First-principles data

- tin lead oxide SnPb₂O₄ [P1]: HSE06 (remark: doubtful: it includes the strain energy of another functional's geometry) enthalpy of mixing ΔH_mix from the P21/c end members Sn₃O₄ and Pb₃O₄ -58.13 meV per atom